First-principles data

* CdZn2SeTe2 (P3m1): PET-OMAD-S (machine-learned potential) shear modulus (Hill average) 19.46 GPa, Young's modulus (Hill average) 51.38 GPa, elastic constant C11 74.52 GPa, elastic constant C12 33.03 GPa, elastic constant C13 30.97 GPa, elastic constant C33 90.21 GPa
* CaZrN2 (R-3m): vdW-DF3-opt2 shear modulus (Hill average) 131.1 GPa, Young's modulus (Hill average) 313.5 GPa, elastic constant C11 370.2 GPa, elastic constant C12 85.79 GPa, elastic constant C13 74.98 GPa
* zirconium pentatelluride (Cmcm): r2SCAN+rVV10 shear modulus (Hill average) 11.59 GPa, Young's modulus (Hill average) 30.01 GPa, Poisson's ratio (Hill average) 0.295 [measured: Young's modulus = 110 GPa (orthorhombic, single crystal, 298 K, approximate value, flexural, vibrating reed)]
* Ba3Al2In4 (C2/m): PET-OMAD-S (machine-learned potential) shear modulus (Hill average) 16.46 GPa, Young's modulus (Hill average) 42.24 GPa, Poisson's ratio (Hill average) 0.283, longitudinal speed of sound in a polycrystal 3.149 km/s, transverse speed of sound in a polycrystal 1.732 km/s, elastic Debye temperature 182.8 K
* TaIrP (Pnma): PET-MAD-S 1.6 (machine-learned potential) shear modulus (Hill average) 62.05 GPa, Young's modulus (Hill average) 172.1 GPa, Poisson's ratio (Hill average) 0.387, longitudinal speed of sound in a polycrystal 4.633 km/s, transverse speed of sound in a polycrystal 1.992 km/s, elastic Debye temperature 276.0 K
* Ba₄AsTe₂I (I4/mmm): PET-MAD-S 1.6 (machine-learned potential) shear modulus (Hill average) 16.47 GPa, Young's modulus (Hill average) 41.34 GPa, elastic constant C11 70.12 GPa, elastic constant C12 9.03 GPa, elastic constant C13 9.42 GPa, elastic constant C33 57.66 GPa
* Ru₃Si₄ (C2/m): SevenNet-l3i5 (machine-learned potential) shear modulus (Hill average) 36.49 GPa, Young's modulus (Hill average) 101.5 GPa, Poisson's ratio (Hill average) 0.391, longitudinal speed of sound in a polycrystal 5.480 km/s, transverse speed of sound in a polycrystal 2.318 km/s, elastic Debye temperature 319.9 K
* Mn₅SeTe₄ (I4̄m2): r²SCAN (remark: not the ground state) shear modulus (Hill average) 12.87 GPa, Young's modulus (Hill average) 35.24 GPa, elastic constant C11 65.94 GPa, elastic constant C12 30.00 GPa, elastic constant C13 39.62 GPa, elastic constant C33 54.00 GPa
* SiP (R-3m): vdW-DF-C09 shear modulus (Hill average) 34.32 GPa, Young's modulus (Hill average) 81.56 GPa, elastic constant C11 161.4 GPa, elastic constant C12 31.20 GPa, elastic constant C13 10.89 GPa, elastic constant C33 43.89 GPa
* RbLiIrF₆ (P312): SevenNet-0 (machine-learned potential) shear modulus (Hill average) 9.98 GPa, Young's modulus (Hill average) 26.60 GPa, elastic constant C11 42.31 GPa, elastic constant C12 23.38 GPa, elastic constant C13 17.93 GPa, elastic constant C33 36.75 GPa
* Li3TaNb2Co3Al3 (Cc): GGA-PBEsol shear modulus (Hill average) 84.79 GPa, Young's modulus (Hill average) 210.8 GPa, highest zone-centre vibration of the computed cell 528.3 cm⁻¹, energy relative to the Imm2 order with 100% unlike pairs 161.8 meV/atom, Poisson's ratio (Hill average) 0.243, longitudinal speed of sound in a polycrystal 6.092 km/s
* LiLaO₂ (R3̄m): MACE-MPA-0+D3(BJ) (machine-learned potential) (remark: doubtful: the cell is unstable against strain in DFT) shear modulus (Hill average) 23.81 GPa, Young's modulus (Hill average) 64.30 GPa, elastic constant C11 175.1 GPa, elastic constant C12 77.36 GPa, elastic constant C13 36.09 GPa, elastic constant C33 74.15 GPa